Computed values

We ran r2SCAN on La2Cr2CSi2 (space group I4/mmm) (at 2 GPa) and found that its calculated band gap is 0.00 eV. We ran evGW0@PBEsol on Al$_4$Ga$_3$P$_6$As (space group R3m) (biaxial ε$_∥$ = +1.2%, (0001) plane) and found that its calculated band gap is 1.82 eV. When TaCu (space group Pm-3m) is calculated with BLYP, the calculated band gap is 0.00 eV. We ran HSE06 on PtLi$_2$F$_6$ (space group Fm$\bar{3}$m) and found that its calculated band gap is 4.79 eV.